First-principles data

[r2SCAN] Pt₆GaGe (space group No. 121), ε_biax = +1.6% in the (001) plane, all other strains zero: DOS within ~0.2 eV of EF = 0.541 states/eV per atom, strain-induced change in total energy = 10.80 meV atom⁻¹, average in-plane stress (tensile positive) = 6.791 GPa